With DFT (PBE), we obtain for HAuO2 (space group Pmn21) (at 10 GPa) a mean density of states in a window of roughly ±0.2 eV centred on E_F of 0.393 states/eV per atom.
Calculations on orthorhombic Ga2In3YN6 (space group #38) with PET-OMAD-S (machine-learned potential) (remark: without LO-TO splitting) yield a highest Γ-point phonon frequency of 621 cm⁻¹.
Calculations on orthorhombic MgNiF4 (space group #65) with DFT (PBE) (remark: doubtful) yield a hole effective mass (harmonic mean over directions) of 8.001 m₀.
With DFT (PBE), we obtain for monoclinic YGa2AlN4 (space group #8) a theoretical band gap of 1.65 eV.
Calculations on orthorhombic GeSiCSn (space group #25) with TPSS yield a mean density of states in a window of roughly ±0.2 eV centred on E_F of 0.277 states/eV per atom and an avg. Fermi velocity v_F of 8.338 10⁵ m/s.
Calculations on In4Al2NSb5 (space group P3m1) with DFT (PBEsol) yield a mean density of states in a window of roughly ±0.4 eV centred on E_F of 0.140 states/eV per atom.
With DFT (PBEsol), we obtain for NiAs-type chromium antimonide (non-spin-polarized) a mean density of states in a window of roughly ±0.4 eV centred on E_F of 1.303 states/eV per atom.
Calculations on rhombohedral ordered Ga1.5Al0.5O3 (space group #146) ((0001) in-plane biaxial strain of +1.6%) with DFT (r2SCAN) (remark: doubtful) yield a ΔE vs. the undeformed cell of 7.999 meV/atom.